formula & symmetry & system & functional & remark & electron work function [eV] \\
\hline
Cu3Ti-type Cu$_{3}$Sn(001) & - & 4.8-Å-thick slab & HSEsol & doubtful & 4.59 \\
Hf3Pd2NiGaAl2 & Amm2 & (010) surface, 18.2 Å film & r2SCAN+rVV10 & - & 4.19 \\